At the r2SCAN meta-GGA level, CaCd<sub>2</sub>Se<sub>3</sub> in Cc, no. 9 shows an electronic permittivity by r2SCAN of 5.22.
According to r2SCAN meta-GGA, Ca<sub>3</sub>La<sub>2</sub>Ge<sub>3</sub>O<sub>12</sub> in Ia-3d, no. 230 has an electronic permittivity by r2SCAN of 3.48.
At the r2SCAN meta-GGA level, MgAl<sub>2</sub>SiN<sub>4</sub> in I-42m, no. 121 shows an electronic permittivity by r2SCAN of 4.22.
According to r2SCAN meta-GGA, chalcopyrite CuGaSe<sub>2</sub> in I-42d, no. 122 has an electronic permittivity by r2SCAN of 9.49. Experimentally, CuGaSe2 (I-42d) has an electronic permittivity of 7.3 (chalcopyrite, from refractive index squared).
According to r2SCAN meta-GGA, Mg<sub>2</sub>GeSiAs<sub>4</sub> in I-4, no. 82 has an electronic permittivity by r2SCAN of 9.36.
At the r2SCAN meta-GGA level, ordered Cd<sub>0.5</sub>Zn<sub>0.5</sub>S in P-4m2, no. 115 shows an electronic permittivity by r2SCAN of 5.49.
According to r2SCAN meta-GGA, Sr<sub>3</sub>Al<sub>2</sub>As<sub>4</sub> in C2/c, no. 15 has an electronic permittivity by r2SCAN of 8.02.
At the r2SCAN meta-GGA level, AgZn<sub>2</sub>GaSe<sub>4</sub> in I-42m, no. 121 shows an electronic permittivity by r2SCAN of 7.05.